Simulation summary

At the r2SCAN meta-GGA level, LiMn4O5 in C2/m shows a density ρ of 5.08 g cm⁻³, an energy above the convex hull of competing phases of 24 meV per atom, a cohesive energy of 4.87 eV per atom and a Fermi-level density of states of 0.15 per eV per atom. According to r2SCAN+rVV10, LiAcSe2 (lithium actinium selenide) in P3m1 has a density ρ of 5.33 g cm⁻³, an energy above the convex hull of competing phases of 104 meV per atom and a cohesive energy of 4.63 eV per atom.